{"compound": "SnGeSe₄", "space_group": "P2/m", "method": "r²SCAN+D3(BJ)", "unit-cell edge length a [Å]": 6.163, "unit cell dimension b [Å]": 3.711, "lattice parameter c [Å]": 6.446, "volumetric mass density [g/cm3]": 5.714, "average nearest-neighbour interatomic distance [Å]": 2.602, "angle between the a and c axes of the conventional cell [deg]": 90.11}
{"compound": "Zn₄MnSe₅", "space_group": "Cm", "system": "In(Zn) defect (site 1 of 4), on 1 of 12 sublattice sites", "method": "DFT (r2SCAN)", "unit-cell edge length a [Å]": 7.032, "unit cell dimension b [Å]": 4.060, "lattice parameter c [Å]": 16.90, "mean distance between the dopant and its 4 nearest neighbours [Å]": 2.724, "relative change in mean atomic volume [%]": 2.567}
{"compound": "K₃ClI₂", "space_group": "P3̄m1", "system": "S(I) defect, on 1 of 8 sublattice sites", "method": "DFT (r2SCAN)", "unit-cell edge length a [Å]": 4.753, "lattice parameter c [Å]": 11.92, "mean distance between the dopant and its 6 nearest neighbours [Å]": 3.359, "relative change in mean atomic volume [%]": -2.092}
{"compound": "NbHfS₄", "space_group": "P2/m", "method": "PBE+D3(BJ)", "unit-cell edge length a [Å]": 5.725, "unit cell dimension b [Å]": 3.440, "lattice parameter c [Å]": 5.995, "volumetric mass density [g/cm3]": 5.621, "average nearest-neighbour interatomic distance [Å]": 2.485, "angle between the a and c axes of the conventional cell [deg]": 90.16}